DFT results

1. ScZr₄ZnSb₂ [I4/mcm, no. 140]: r²SCAN+rVV10 net moment 0.00 μB/atom
2. Zr₅Si₄ [P6₃/mcm, no. 193]: r2SCAN density 5.71 g/cm³, energy above competing phases 94 meV/atom, cohesive energy 6.09 eV/atom, states at Fermi level 0.42 per eV per atom; vs lab value: Zr5Si4 (P41212): density 5.682 g/cm³ (X-ray)